Sr4CoCuAg2N2 (I4/mmm) by BEEF-vdW -> calculated bandgap energy 0.00 eV
MgAgAs-type TiPtGe, 10 GPa by HSE12s -> calculated bandgap energy 1.59 eV